[r2SCAN+rVV10] TiPdPt (space group P63/mmc): density of electronic states g(E) within roughly 0.2 eV on either side of the Fermi level = 0.723 states/eV per atom